r2SCAN meta-GGA gives Cl at the (20-21)[1-210] symmetric tilt grain boundary of hcp Ru (solute on the most highly compressed Ru site, 0.72 nm² of boundary per solute atom) (remark: this method missed its lab check) an energy of the segregated solute minus that of the solute on a substitutional site in bulk Ru of -0.30 eV.